Calculated properties

Ti(NMe2)4 adsorbed on bare anatase TiO2(101), associative (non-dissociative) adsorption at 0.52 nm⁻² | ωB97M-V//r2SCAN+rVV10 (remark: not checked against measurements; partly dissociated, with a bond stretched by over 18%; at best metastable, as a reacted form is lower in r2SCAN+rVV10) | ΔE_ads (negative means binding) -2.10 eV
gaseous Sc(MeCp)3, 10 Pa in N2 diluent (100 Pa) | unimolecular rate theory on r2SCAN-D4//PBE0-D3(BJ) (remark: the same calculation in ωB97M-V missed its lab check on main-group rates; faster routes may be missing) | log k upper limit (base 10, k in s⁻¹) for total one-step unimolecular decomposition at 100 °C -8.9 | log k upper limit (base 10, k in s⁻¹) for total one-step unimolecular decomposition at 200 °C -4.4 | log k upper limit (base 10, k in s⁻¹) for total one-step unimolecular decomposition at 300 °C -1.4 | log k upper limit (base 10, k in s⁻¹) for total one-step unimolecular decomposition at 400 °C 0.8 | conservative (lower-bound) decomposition temperature, total one-step unimolecular rate of 0.01 s⁻¹ 275 °C
amorphous indium gallium zinc oxide with an atomic ratio of In:Ga:Zn = 1:1:2, O atom (neighbours Zn at 1.87 Å (which has 4 O), In at 2.12 Å (5 O), In at 2.15 Å (6 O), Zn at 2.23 Å (5 O); 2.39 Å from the defect) at interstitial H (charge 0; as H on metal; nearest metals Zn at 1.8 Å, Ga at 2.7 Å, Zn at 2.9 Å, In at 2.9 Å and In at 3.2 Å) | r2SCAN (remark: a learned potential made the glass; the structure isn't a minimum in HSE06; this form is never the stable one in HSE06) | ¹⁷O a_iso -47.8 MHz | smallest-magnitude ¹⁷O A-tensor principal component -34.5 MHz | intermediate-magnitude principal value of the ¹⁷O hyperfine tensor -34.7 MHz | principal value of A(¹⁷O) with the largest magnitude -74.4 MHz
quartz (SiO2) [P3221], complex of a substitutional carbon impurity at the silicon site and lithium in an interstitial position, charge +1, C2 symmetry, local vibrational mode: the 3rd highest of 3, in a phonon gap | r2SCAN | fractional contribution of the defect's carbon atom to the kinetic energy of the mode 0.60 | kinetic energy distribution (KED) fraction for the more strongly contributing of 2 O atoms located 1.36 Å from the defect C 0.09 | mode kinetic energy fraction on O at 1.43 Å from the defect's C 0.07 | fractional contribution to the mode's kinetic energy from the smaller contributor of 2 oxygen atoms 1.36 Å from the defect's carbon 0.04 | vibration angle of the defect's C atom with respect to the c-axis 53 °
gas-phase reaction cyclo[C(C(CH3)2)CHCHC(CH2)CHCH] → cyclo[C(C(CH2)(CH3))CHCHC(CH2)CHCH] + H | ωB97M(2)//PBE0-D3(BJ) | ΔHr(T = 298 K) 283.7 kJ/mol
Si(110):H, reaction SiH3CH3(g) + H* → SiH2CH3* + H2(g) (exchange with a surface group; the molecule's Si atom gives one of its own H atoms to the leaving group, and takes the surface's) at a surface Si atom, calculated in a cell of 1.25 square nanometers | RPBE//r2SCAN+rVV10 (remark: not checked against measurements) | ΔE_ads of the pre-reaction complex (negative when bound) 0.10 eV | overall reaction energy ΔE (isolated reactants → isolated products) 0.34 eV | ΔE_rxn from separated reactants to products still adsorbed on the surface 0.35 eV | gaseous product desorption energy -0.01 eV
single H atom on pristine freestanding graphene | RPBE-D3(0) on r2SCAN+rVV10 geometries (remark: r2SCAN+rVV10 missed the one such barrier measured; the atom probably desorbs more easily than it passes; partly strain, at r2SCAN+rVV10's lattice constant) | ΔE‡ for passage through the sheet (from the landing site) 4.21 eV
RuTi [Pm-3m], dissolved Mo, rich limits set by the pure elements or spontaneous vacancies, ignoring other compounds | PBEsol on r2SCAN geometries (remark: the same calculation in r2SCAN missed its lab check) | equilibrium activation energy Q for diffusion via Ti vacancies in the Ru-rich limit, measured from its lowest-energy site 5.22 eV | Q (V_Ti mechanism, equilibrium, Ti-rich, from the most stable site) 9.31 eV